Calculated properties

We ran optB86b-vdW on an I dopant on a Te site (site 2 of 2) in ordered ZnS$_{0.2}$Te$_{0.8}$ (space group Cm) (substitution level 1/12) (remark: doubtful: it includes the strain energy of another functional's geometry) and found that its substitution energy E$_{sub}$ is 0.8 eV. When Al substituting for Sn in Cu2CdSnS3Se (space group Cm) (1 in 4) is calculated with DFT (PBEsol), the substitution energy E$_{sub}$ is -1.4 eV. We ran r2SCAN meta-GGA on a Co dopant on a Sn site in α-SSn (space group Pnma) (substitution level 1/16) and found that its substitution energy E$_{sub}$ is 1.0 eV. We ran r2SCAN meta-GGA on Sr substituting for Mo in β-MoGe2 (space group I4/mmm) (1 in 9) and found that its substitution energy E$_{sub}$ is 3.2 eV. When an Au dopant on a Ga site (site 1 of 2) in α′-Ga$_{2}$S$_{3}$ (space group Cc) (substitution level 1/24) is calculated with r2SCAN+SOC (remark: doubtful: it includes the strain energy of another functional's geometry), the substitution energy E$_{sub}$ is 3.5 eV. When a Cd dopant on a Ti site in δ′-NTi$_{2}$ (substitution level 1/20) is calculated with r2SCAN meta-GGA, the substitution energy E$_{sub}$ is 3.6 eV. When Li substituting for Si (site 1 of 2) in SiO2 (space group P212121) (1 in 8) is calculated with DFT-LDA (remark: doubtful: it includes the strain energy of another functional's geometry), the substitution energy E$_{sub}$ is 11.2 eV. When a Te dopant on a P site (site 2 of 3) in P$_{2}$Sr (space group P2$_{1}$/c) (substitution level 1/24) is calculated with r2SCAN meta-GGA, the substitution energy E$_{sub}$ is 0.8 eV. We ran r2SCAN meta-GGA on a Cd dopant on a Mg site in MgOY$_{3}$ (space group R$\bar{3}$m) (substitution level 1/7) and found that its substitution energy E$_{sub}$ is -0.7 eV. We ran r2SCAN+rVV10 on a Se dopant on an O site (site 3 of 4) in Ba$_{2}$O$_{4}$V (space group P2$_{1}$/c) (substitution level 1/16) (remark: doubtful: it includes the strain energy of another functional's geometry) and found that its substitution energy E$_{sub}$ is 3.2 eV. We ran r2SCAN+rVV10 on a Sn dopant on a Sb site (next to 3 Ga and 1 In) in Ga$_{7}$InP$_{6}$Sb$_{2}$ (space group Pm) (substitution level 1/4) (remark: doubtful) and found that its substitution energy E$_{sub}$ is 0.8 eV. We ran vdW-DF2 on Ag substituting for Cu in BaCuBi (space group P-6m2) (1 in 8) (remark: doubtful: it includes the strain energy of another functional's geometry) and found that its substitution energy E$_{sub}$ is -0.2 eV. When a Ti dopant on a U site in CaF$_{8}$LiU (space group I$\bar{4}$) (substitution level 1/4) is calculated with r2SCAN meta-GGA, the substitution energy E$_{sub}$ is 4.0 eV. When an Al dopant on a Ta site in MAX-phase CGaTa$_{2}$ (substitution level 1/16) is calculated with DFT (PBEsol), the substitution energy E$_{sub}$ is 1.7 eV. We ran r2SCAN meta-GGA on C substituting for N in Sc3InN2 (space group P63/mmc) (1 in 12) and found that its substitution energy E$_{sub}$ is 2.5 eV. When Mn substituting for Fe in FeGe2 (space group I4/mcm) (1 in 8) is calculated with r2SCAN meta-GGA, the substitution energy E$_{sub}$ is -0.2 eV. When a W dopant on a Ti site in Hf$_{2}$InNTi (space group P4/mmm) (substitution level 1/6) is calculated with r2SCAN meta-GGA, the substitution energy E$_{sub}$ is 1.7 eV. We ran DFT (PBEsol) on an Au dopant on a Rh site (14-fold site) in Ga$_{4}$Rh$_{3}$ (space group R$\bar{3}$m) (substitution level 1/12) and found that its substitution energy E$_{sub}$ is 1.1 eV. We ran PET-OMat-S (machine-learned potential) on Cd substituting for Sn (site 5 of 5) in Y2Rh3Sn5 (space group P21) (1 in 20) and found that its substitution energy E$_{sub}$ is 0.9 eV. We ran DFT (PBEsol) on a Cd dopant on a Ga site in GaRu$_{4}$Sc$_{5}$ (space group P4/mmm) (substitution level 1/4) (remark: doubtful) and found that its substitution energy E$_{sub}$ is 0.7 eV. We ran HSE06 hybrid DFT on Ta substituting for Sc (14-fold site) in Sc4PtPd2Zn (space group R-3m) (1 in 16) (remark: doubtful: it includes the strain energy of another functional's geometry) and found that its substitution energy E$_{sub}$ is 2.1 eV. We ran PET-OMat-S (machine-learned potential) on a Mo dopant on a Cr site in Cr$_{2}$Pd$_{9}$Zn (space group P4/mmm) (substitution level 1/8) (remark: not the ground state) and found that its substitution energy E$_{sub}$ is -0.2 eV. We ran r2SCAN meta-GGA on a Cd dopant on an In site in Au$_{4}$InZn$_{3}$ (space group Pmma) (substitution level 1/4) (remark: doubtful: it includes the strain energy of another functional's geometry) and found that its substitution energy E$_{sub}$ is -0.2 eV. When Ni substituting for Fe in FeB (space group Cmcm) (1 in 12) is calculated with AM05 (remark: doubtful: it includes the strain energy of another functional's geometry), the substitution energy E$_{sub}$ is 0.4 eV. We ran BEEF-vdW on a Pt dopant on a Pd site (5-fold site) in Ge$_{4}$La$_{2}$Pd$_{3}$Ti (space group C222) (substitution level 1/9) (remark: doubtful: it includes the strain energy of another functional's geometry) and found that its substitution energy E$_{sub}$ is -0.4 eV. We ran r2SCAN meta-GGA on a Mn dopant on a Si site (site 2 of 3) in Nb$_{5}$Si$_{3}$ (space group Fmmm) (substitution level 1/12) and found that its substitution energy E$_{sub}$ is 2.6 eV. We ran DFT (PBEsol) on a N dopant on an O site in Ag$_{5}$O$_{6}$Pb$_{2}$ (space group P$\bar{3}$1m) (substitution level 1/12) and found that its substitution energy E$_{sub}$ is 2.9 eV. We ran r2SCAN+SOC on a Pt dopant on an Ag site in AgBa$_{5}$ (space group P4/mmm) (substitution level 1/4) (remark: doubtful: it includes the strain energy of another functional's geometry) and found that its substitution energy E$_{sub}$ is -1.0 eV. We ran r2SCAN meta-GGA on a Sn dopant on a Ga site (site 1 of 2) in GaInN$_{3}$Sc (space group C2/m) (substitution level 1/4) and found that its substitution energy E$_{sub}$ is 2.0 eV. When a Ti dopant on an Y site (site 2 of 2) in CaP$_{4}$Y$_{2}$Zr (space group P2/m) (substitution level 1/8) is calculated with vdW-DF3-opt2 (remark: doubtful: it includes the strain energy of another functional's geometry), the substitution energy E$_{sub}$ is 0.9 eV. We ran r2SCAN meta-GGA on a Pd dopant on a Pt site in Ga$_{2}$MgPt$_{2}$Zn$_{2}$ (space group R$\bar{3}$m) (substitution level 1/8) and found that its substitution energy E$_{sub}$ is 0.5 eV. We ran DFT (PBEsol) on Zn substituting for Cu (site 1 of 3) in AgCu3Al6 (space group P3m1) (1 in 12) and found that its substitution energy E$_{sub}$ is 1.0 eV.